DFT results

antipolar o-ZrO₂ (100) film (Pbca, freestanding, 6 cation layers thick), Miller indices referred to a 10.1 × 5.3 × 5.1 Å cell, 3 H₂O adsorbed per 27 Å² surface cell on each side
functional: r2SCAN+rVV10
remark: not checked against measurements; some molecules are loosely bound and turn easily; sensitive to the arrangement of H; the k-mesh can miss a band edge
electron affinity (EA) based on the bulk conduction band edge, averaged over the top and bottom surfaces: 2.13 eV

adsorbed C₂H₂ on the Ru/Si-terminated (110) surface of CsCl-type RuSi
functional: r2SCAN+rVV10//rev-vdW-DF2
remark: the same calculation in rev-vdW-DF2 missed its lab check
binding energy to the surface (negative if bound): -2.08 eV
ΔEf [CH₄(g)/H₂(g) reference]: 2.83 eV

the aqueous cleavage of the Ge-O bond of Ge(OH)3-OGeH3 (a cluster model of GeO2) by F⁻, 3 further explicit waters, etchant at 1 mol/L, associative path
functional: ωB97M-V/C-PCM//B3LYP-D4
remark: this method missed its lab check
relative free energy of the product complex (PC) at 25 °C, with the sum of the isolated reactants set to zero: 15.6 kJ mol⁻¹

[11̄00] symmetric tilt grain boundary with boundary plane (112̄4) in hcp Hf
functional: PBEsol + spin-orbit coupling + Landauer transport
remark: the same calculation in r2SCAN missed its lab check; may include another fault beside the boundary; a lower structure may exist; may depend on the cell's size; the boundary is a wide layer
Sharvin-corrected specific resistance: 3.36 fΩ m²
mean probability of electron backscattering at the interface: 65.4 %
G/A (Landauer): 0.1947 ×10¹⁵ S/m²

third transition state in the aqueous cleavage of the Si-F bond of Si(OH)F2-F by water (helped by HF), 3 further explicit waters, etchant at 1 mol/L, associative path; at this point: Si-F breaks and 3 H transfers
functional: ωB97M-V/SMD//B3LYP-D4
WBI of the Si–F bond to the leaving group: 0.21
central Si atomic charge (IAO): 2.02 e
IAO atomic charge on the departing F atom: -0.58 e

Zr-substituted perovskite SrTiO₃ (5 Zr on Ti sites per 8 formula units), stress-free P1 structure, one SQS configuration, axes of the pseudocubic cell with a ≤ b ≤ c
functional: DFT-LDA
remark: not checked against measurements
length of lattice vector a: 3.977 Å
unit-cell edge length b: 3.986 Å
length of lattice vector c: 3.989 Å
volume per f.u.: 63.24 Å3
average inter-octahedral bond angle at the shared anions: 159.2 °
largest absolute difference between a cell angle and 90°: 0.1 °

vanadium aluminum carbide (V₂AlC) (space group P6₃/mmc, no. 194), shear displacement of 1/3[21̄1̄0] across the (011̄0) slip plane, d = 0.83 Å between the atomic planes on either side of the cut
functional: LDA on r2SCAN geometries
remark: not checked against measurements
γus (normal relaxation only): 3167 mJ/m²

cassiterite (stannic oxide), P incorporated on the Sn sublattice, +1 charge state, 1 × 10²⁰ defects per cm³, at 300 K within the relaxation time approximation, excluding scattering by free carriers
functional: HSE06 (partly with r2SCAN force constants) + T-matrix and Boltzmann transport
remark: the same calculation in r2SCAN missed its lab check on dopants that give free carriers; the defect's scattering is probably a little low
frequency at which the cumulative κL reaches 50% of its total: 2.5 THz
phonon mean free path at 50% cumulative thermal conductivity: 94 nm

methylated amorphous SiO2 (a model of SiOCH), with 2.8 Si-CH3 and 1.4 OH per nm², bis(ethylcyclopentadienyl)ruthenium adsorbed on a full inhibitor layer of butylphosphonic acid (bound by BuPO3H2 + OH* → PC4H10O3* + H2O; 0.7 per nm²), 1.45 nm² cell
functional: transition-state theory on r2SCAN+rVV10
remark: not checked against measurements; one patch of a glass that a learned potential made; the slab may have a lower form; with estimated vibrations
kB T² d ln k_des/dT for molecular desorption at 250 °C: 0.79 eV
log10 of the desorption prefactor of the molecularly adsorbed species in s⁻¹ at 250 °C: 18.2
log10 of the first-order rate constant for molecular desorption in s⁻¹ at 150 °C: 8.9
log10 of the first-order rate constant for molecular desorption in s⁻¹ at 250 °C: 10.7
log10 of the first-order rate constant for molecular desorption in s⁻¹ at 350 °C: 11.9

CHC adsorbed on Ru(0001) precovered with 9.8 O per nm², 1.02 nm² cell
functional: RPBE//rev-vdW-DF2
remark: the same calculation in rev-vdW-DF2 missed its lab check on clean surfaces
ΔEf [CH₄(g)/H₂(g) reference]: 3.98 eV
change in adsorption energy relative to the clean surface (positive = weaker binding): 1.41 eV

the reaction Ti(NH)Br* → Ti(NH)* + Br* on N/Ti-terminated TiN(100)
functional: harmonic transition-state theory on r2SCAN+rVV10//rev-vdW-DF2
remark: the same calculation in rev-vdW-DF2 missed its lab check on barriers
log10 of the forward rate constant in s⁻¹ at 200 °C: -2.3
log10 of the forward rate constant in s⁻¹ at 300 °C: 0.3
log10 of the forward rate constant in s⁻¹ at 400 °C: 2.2
log10 of the backward rate constant in site⁻¹ s⁻¹ at 300 °C and unit coverages: 12.7

aqueous [Cu(C2H3N3)(OH)], linear, singlet, ligand bound by 1 ring N, protonated at ring N; ligand, in any protonation state: 1,2,4-triazole
functional: B3LYP-D4/C-PCM with no outer waters
highest harmonic vibrational frequency: 3800 1/cm

amorphous MoO₃ with 4.1 × 10¹⁴ OH/cm² (model of Mo native oxide), (ethylcyclopentadienyl)(pyrrolyl)ruthenium adsorbed, 1.46 nm² supercell
functional: transition-state theory on r2SCAN+rVV10
remark: not checked against measurements; one patch of a glass that a learned potential made
kB T² d ln k_des/dT for molecular desorption at 250 °C: 1.33 eV
log10 of the desorption prefactor of the molecularly adsorbed species in s⁻¹ at 250 °C: 18.2
log10 of the first-order rate constant for molecular desorption in s⁻¹ at 150 °C: 2.3
log10 of the first-order rate constant for molecular desorption in s⁻¹ at 250 °C: 5.4
log10 of the first-order rate constant for molecular desorption in s⁻¹ at 350 °C: 7.4
log10 of the first-order rate constant for molecular desorption in s⁻¹ at 450 °C: 8.9

ZrPdGe (space group Pnma, no. 62), r²SCAN meta-GGA geometry, axes labelled c, a, b from longest to shortest
functional: r2SCAN + spin-orbit coupling
remark: its Fermi surface is small, so slight doping could change this greatly
G/A (ballistic) across (001): 0.0342 ×10¹⁵ S/m²
G/A (ballistic) across (100): 0.0344 ×10¹⁵ S/m²
G/A (ballistic) across (010): 0.0490 ×10¹⁵ S/m²
G/A (ballistic) across (110): 0.0470 ×10¹⁵ S/m²
G/A (ballistic) across (101): 0.0347 ×10¹⁵ S/m²
G/A (ballistic) across (011): 0.0463 ×10¹⁵ S/m²

isolated neutral Mn–Ge diatomic system, lowest-energy electronic state found
functional: scalar-relativistic r2SCAN
highest occupied molecular orbital energy at a separation of 0.6 Å: -5.18 eV
highest occupied molecular orbital energy at a separation of 0.7 Å: -4.93 eV
highest occupied molecular orbital energy at a separation of 0.8 Å: -4.34 eV
highest occupied molecular orbital energy at a separation of 0.9 Å: -4.03 eV
highest occupied molecular orbital energy at a separation of 1 Å: -3.97 eV
highest occupied molecular orbital energy at a separation of 1.1 Å: -3.46 eV

formation of [MoO₂Cl₂(H₂O)₂] and H₂O from [MoO₂Cl(OH)(H₂O)₂], Cl⁻ and H⁺ in aqueous solution
functional: ωB97M-V/SMD//B3LYP-D4 with no outer waters and a literature proton hydration energy
remark: not checked against measurements, and ωB97M-V/SMD's mean absolute error on binding constants is 8.1 log units
log_10 K (25 °C): 3.0
ΔG° of reaction at 25 °C: -17.4 kJ mol⁻¹